| crystal | space group | case | functional | density of states N(E) averaged over approximately E_F ± 0.2 eV [states/eV per atom] |
|---|---|---|---|---|
| Ba2SrCd2 | P-3m1 | on the lattice of Ba2SrIn2 | AM05 | 1.214 |